First-principles data

copper(I) tetraiodomercurate(II) (Cu2HgI4) (space group I-4), gap: HSE06, wavelength: 589, thickness: 500; r2SCAN+D4; theoretical Kane parameter E_p for the transition across the lowest direct bandgap 1.79 eV
LuSBr (space group Pmmn); DFT-r2SCAN; theoretical Kane parameter E_p for the transition across the lowest direct bandgap 0.00 eV
NaAsTe2 (space group Cc); r2SCAN+rVV10; theoretical Kane parameter E_p for the transition across the lowest direct bandgap 0.46 eV; theoretical offset of the absorption edge above E_g 0.41 eV
AgGeF5 (space group I-4); r2SCAN+rVV10; theoretical Kane parameter E_p for the transition across the lowest direct bandgap 0.05 eV
ordered Rb0.5Li0.5SnP (space group P-3m1), gap: HSE06, wavelength: 589, thickness: 500; DFT-r2SCAN; theoretical Kane parameter E_p for the transition across the lowest direct bandgap 2.57 eV
gallium monoxide (GaO) (space group Pnnm); r2SCAN+rVV10; theoretical Kane parameter E_p for the transition across the lowest direct bandgap 3.72 eV
BaGeAs2O8 (space group C2/m); DFT-r2SCAN; theoretical Kane parameter E_p for the transition across the lowest direct bandgap 0.76 eV
ZnIn2Te4 (space group I-4); r2SCAN+rVV10; theoretical Kane parameter E_p for the transition across the lowest direct bandgap 6.65 eV
MgNaAs (space group P4/nmm); r2SCAN+rVV10; theoretical Kane parameter E_p for the transition across the lowest direct bandgap 7.41 eV
layered α-lithium aluminate, gap: HSE06, wavelength: 589, thickness: 500; DFT-r2SCAN; theoretical Kane parameter E_p for the transition across the lowest direct bandgap 9.58 eV
KSiBO4 (space group Pna21), gap: HSE06, wavelength: 589, thickness: 500; DFT-r2SCAN; theoretical Kane parameter E_p for the transition across the lowest direct bandgap 0.00 eV
La2CaGeBr4 (space group P-3m1), gap: G0W0, wavelength: 1064, thickness: 500; r2SCAN+rVV10; theoretical Kane parameter E_p for the transition across the lowest direct bandgap 1.03 eV
sodium sulfide (Na2S) (space group P63/mmc); r2SCAN+rVV10; theoretical Kane parameter E_p for the transition across the lowest direct bandgap 2.26 eV
rutile tin dioxide; DFT-r2SCAN; theoretical Kane parameter E_p for the transition across the lowest direct bandgap 0.00 eV
tetragonal barium peroxide (space group I4/mmm); r2SCAN+rVV10; theoretical Kane parameter E_p for the transition across the lowest direct bandgap 0.00 eV
Na2SbH (space group Cmcm); DFT-r2SCAN; theoretical Kane parameter E_p for the transition across the lowest direct bandgap 2.72 eV; theoretical offset of the absorption edge above E_g 0.35 eV
BaSn4Ta4O15 (space group Cm), gap: G0W0, wavelength: 285, thickness: 500; DFT-r2SCAN; theoretical Kane parameter E_p for the transition across the lowest direct bandgap 0.01 eV
Ba2NiO3 (space group Immm), gap: HSE06, wavelength: 589, thickness: 500; DFT-r2SCAN; theoretical Kane parameter E_p for the transition across the lowest direct bandgap 0.00 eV
α-germanium selenide (space group Pnma); r2SCAN+rVV10; theoretical Kane parameter E_p for the transition across the lowest direct bandgap 0.09 eV; theoretical offset of the absorption edge above E_g 0.51 eV
BSeF (space group Amm2); r2SCAN+rVV10; theoretical Kane parameter E_p for the transition across the lowest direct bandgap 2.82 eV
Sr7Ge2Te2S7 (space group Pmn21); DFT-r2SCAN; theoretical Kane parameter E_p for the transition across the lowest direct bandgap 3.93 eV
TiMgCa3N4 (space group Pnna); DFT-r2SCAN; theoretical Kane parameter E_p for the transition across the lowest direct bandgap 0.00 eV
Mg5BeP4 (space group P-3m1); DFT-r2SCAN; theoretical Kane parameter E_p for the transition across the lowest direct bandgap 0.03 eV
PTeCl9 (space group Ima2); r2SCAN+D4; theoretical Kane parameter E_p for the transition across the lowest direct bandgap 0.00 eV